Simulation summary

rev-vdW-DF2 run on tetragonal Co9Se8 (space group I4/mmm), neutral point defect V_Se (4-fold site), 34-atom supercell, Se-rich conditions (remark: doubtful: it includes the strain energy of another functional's geometry) finished: ΔE_f = 3.46 eV
rVV10 run on orthorhombic ordered RuCl2.5I0.5 (space group Amm2), neutral point defect V_Cl (site 2 of 3), 32-atom simulation cell, with respect to the elemental phases finished: ΔE_f = 2.69 eV